Simulation summary

DD-RSH-CAM run on α-BeI2, V(I) finished: (+1/0) CTL above the VBM = 3.23 eV, (+1/0) CTL below the CBM = 2.65 eV, (0/-1) CTL above the VBM = 4.10 eV, (0/-1) CTL below the CBM = 1.79 eV
HSE06 hybrid DFT run on wurtzite MgTe [P63mc, hexagonal], F(Te) finished: (+1/-1) CTL above the VBM = 2.55 eV, (+1/-1) CTL below the CBM = 0.82 eV
HSE06 hybrid DFT run on triclinic GeK2Se3 [P-1, triclinic], As(Se), 2i position, fractional coordinates 0.28, 0.96, 0.47 finished: (+1/0) CTL above the VBM = 0.95 eV, (+1/0) CTL below the CBM = 1.72 eV, (0/-1) CTL above the VBM = 1.42 eV, (0/-1) CTL below the CBM = 1.25 eV
HSE06 hybrid DFT run on orthorhombic BO2SeY [Cmc21, orthorhombic], V(B) finished: (+1/-1) CTL above the VBM = 0.82 eV, (+1/-1) CTL below the CBM = 2.46 eV, (-1/-3) CTL above the VBM = 2.10 eV, (-1/-3) CTL below the CBM = 1.19 eV
r²SCAN with HSE06 band edges run on fergusonite YNbO4 [C2/c], Nb vacancy finished: (-1/-2) CTL above the VBM = 2.34 eV, (-1/-2) CTL below the CBM = 2.90 eV
r²SCAN with HSE06 band edges run on tetragonal Cu2O4Sr [I41/a, tetragonal], V(O) (remark: further charges may be stable) finished: (+2/+1) CTL above the VBM = 0.70 eV, (+2/+1) CTL below the CBM = 1.61 eV, (+1/0) CTL above the VBM = 1.56 eV, (+1/0) CTL below the CBM = 0.75 eV
HSE06 hybrid DFT run on orthorhombic Ca3N3V [Cmcm, orthorhombic], Vac(N), 8g site at (0.19, 0.62, 0.25) finished: (+2/+1) CTL above the VBM = 0.17 eV, (+2/+1) CTL below the CBM = 1.71 eV, (+1/0) CTL above the VBM = 1.33 eV, (+1/0) CTL below the CBM = 0.56 eV
HSE06 hybrid DFT run on BaPt2S3 [P41212], Cl on S's site, site 8b at 0.17 0.26 0.75 finished: (+1/0) CTL above the VBM = 1.60 eV, (+1/0) CTL below the CBM = 0.48 eV, (0/-1) CTL above the VBM = 1.82 eV, (0/-1) CTL below the CBM = 0.25 eV